DFT results

| Formula | Symmetry | System | Method | Remark | Result |
|---|---|---|---|---|---|
| rubidium scandium mercury fluoride RbScHgF6 | P312 | substitutional O impurity at the F site (O_F), 5.56% O-doped | DFT (PBEsol) | - | total magnetization of the cell 1 μ_B; maximum spin magnetic moment on a single atom 0.738 μ_B |
| magnesium scandium manganese oxide MgSc2MnO6 | R-3 | substitutional Cu impurity at the Mg site (Cu_Mg), 1/4 substitution | DFT-LDA | - | total magnetization of the cell 13 μ_B; maximum spin magnetic moment on a single atom 2.870 μ_B |
| Zn2SnSiN4 | I-4 | substitutional Fe impurity at the Sn site (Fe_Sn), 1/5 substitution | DFT (PBEsol) | - | total magnetization of the cell 4 μ_B; maximum spin magnetic moment on a single atom 2.930 μ_B |
| Cd5HgS2Se4 | P3 | Ag substituting for Cd (next to 1 S and 3 Se), 1 in 15 | BEEF-vdW | doubtful | total magnetization of the cell 0.499 μ_B; maximum spin magnetic moment on a single atom 0.061 μ_B |
| ZrGeO4 | I41/a | Zn substituting for Ge, 1 in 4 | optB88-vdW | - | total magnetization of the cell 2 μ_B; maximum spin magnetic moment on a single atom 0.281 μ_B |
| SiO2 | I-42d | Fe substituting for Si, 25% Fe | HSE06 hybrid DFT | - | total magnetization of the cell 4 μ_B |
| Ba3NiSb2O9 | P-3m1 | Sn substituting for Sb, 1 in 4 | SOGGA11 | doubtful: the moment doesn't fit the electron count, so bands are partly filled on this k-mesh | total magnetization of the cell 3.187 μ_B; maximum spin magnetic moment on a single atom 1.639 μ_B |
| In4Al4P3As5 | Cm | neutral vacancy on the In sublattice (V_In) (site 4 of 4), calculated in a cell of 32 atoms | r2SCAN meta-GGA | doubtful: the moment doesn't fit the electron count, so bands are partly filled on this k-mesh | total magnetization of the cell 2.157 μ_B; maximum spin magnetic moment on a single atom 0.450 μ_B |
| 3R beta-CuCNS | - | substitutional W impurity at the Cu site (W_Cu), 1/8 substitution | DFT (PBEsol) | doubtful: the moment doesn't fit the electron count, so bands are partly filled on this k-mesh | total magnetization of the cell 0.778 μ_B; maximum spin magnetic moment on a single atom 0.142 μ_B |
| La3NTe3 | C2/m | substitutional P impurity at the Te site (P_Te) (next to 5 La and 1 Te), 8.33% P-doped | DFT (PBEsol) | - | total magnetization of the cell 1 μ_B; maximum spin magnetic moment on a single atom 0.316 μ_B |
| Ba2LaTaO6 | C2/m | Sc substituting for Ta, 1 in 4 | r2SCAN meta-GGA | - | total magnetization of the cell 2 μ_B; maximum spin magnetic moment on a single atom 0.291 μ_B |
| RhCo3N | Pm-3m | neutral N vacancy, 40-atom cell | r2SCAN meta-GGA | doubtful | total magnetization of the cell 52.84 μ_B |
| zinc metasilicate | Pnma | neutral vacancy on the Si sublattice (V_Si), calculated in a cell of 40 atoms | SCAN+rVV10 | doubtful: the moment doesn't fit the electron count, so bands are partly filled on this k-mesh | total magnetization of the cell 3.772 μ_B; maximum spin magnetic moment on a single atom 0.232 μ_B |
| fluorite calcium fluoride | - | substitutional Hf impurity at the Ca site (Hf_Ca), 1/8 substitution | vdW-DF2 | - | total magnetization of the cell 1.925 μ_B; maximum spin magnetic moment on a single atom 1.231 μ_B |
| bismuth gallium oxide BiGaO3 | Pcca | substitutional Hf impurity at the Bi site (Hf_Bi), 1/8 substitution | r²SCAN+rVV10 | - | total magnetization of the cell 1 μ_B; maximum spin magnetic moment on a single atom 0.116 μ_B |
| ordered Mg0.75Zn0.25O | C2/c | substitutional Na impurity at the Mg site (Na_Mg) (site 2 of 2), 1/12 substitution | DFT (PBEsol) | doubtful: the moment doesn't fit the electron count, so bands are partly filled on this k-mesh | total magnetization of the cell 0.708 μ_B; maximum spin magnetic moment on a single atom 0.111 μ_B |
| GeCu2O4 | C2/c | substitutional Nb impurity at the Ge site (Nb_Ge), 1/4 substitution | r2SCAN meta-GGA | doubtful | total magnetization of the cell 0.000 μ_B; maximum spin magnetic moment on a single atom 0.622 μ_B |
| Cd2Zn5S7 | R3m | neutral Cd vacancy (site 1 of 2), 42-atom cell | DFT-LDA | doubtful: the moment doesn't fit the electron count, so bands are partly filled on this k-mesh | total magnetization of the cell 0.744 μ_B; maximum spin magnetic moment on a single atom 0.148 μ_B |
| zinc-blende beryllia | - | substitutional N impurity at the O site (N_O), 1/27 substitution | SCAN+rVV10 | - | total magnetization of the cell 1 μ_B; maximum spin magnetic moment on a single atom 0.469 μ_B |
| antiperovskite Ti3InN | - | substitutional Bi impurity at the In site (Bi_In), 1/8 substitution | SOGGA | doubtful: the moment doesn't fit the electron count, so bands are partly filled on this k-mesh | total magnetization of the cell 2.17 μ_B; maximum spin magnetic moment on a single atom 0.168 μ_B |
| β-indium monoselenide | - | substitutional Ru impurity at the In site (Ru_In), 1/16 substitution | DFT (PBEsol) | doubtful: the moment doesn't fit the electron count, so bands are partly filled on this k-mesh | total magnetization of the cell 0.778 μ_B; maximum spin magnetic moment on a single atom 0.584 μ_B |
| ordered In0.2Al0.8P | I-4m2 | neutral vacancy on the In sublattice (V_In), calculated in a cell of 50 atoms | DFT (PBEsol) | - | total magnetization of the cell 1 μ_B; maximum spin magnetic moment on a single atom 0.106 μ_B |
| SrGeP2O8 | C2/c | neutral vacancy on the P sublattice (V_P), calculated in a cell of 48 atoms | vdW-DF | - | total magnetization of the cell 1 μ_B; maximum spin magnetic moment on a single atom 0.690 μ_B |
| Hf4TiSSe9 | - | neutral vacancy on the Hf sublattice (V_Hf) (site 1 of 4) in a sheet, calculated in a cell of 30 atoms | HLE17 | doubtful: the moment doesn't fit the electron count, so bands are partly filled on this k-mesh | total magnetization of the cell 0.667 μ_B; maximum spin magnetic moment on a single atom 0.513 μ_B |